With r2SCAN+rVV10, we obtain for the reaction pyridine → C5H4N* + H* (by C-H scission, with the H going to the surface's N) on bare c-TaN(100) (distorted) (in-plane cell area 1.54 nm²) (remark: a structure isn't fully relaxed; the ideal slab's distortion is peculiar to this cell) a Bader charge of the reacting Ta atom at the transition state of 1.95 e, a Bader charge of the reacting N atom at the transition state of -1.57 e, a Bader charge of the reacting C atom at the transition state of -0.04 e and a Bader charge of the reacting H atom at the transition state of 0.42 e.